DFT results

With r2SCAN, we obtain for boron at the symmetric [001] tilt boundary Σ13 (510) of bcc molybdenum (with 1.32 solute atoms per square nanometre) (remark: this method missed its lab check) an energy change on moving the solute from its most stable bulk Mo site to the most stable segregation site (negative if bound) of -3.96 eV.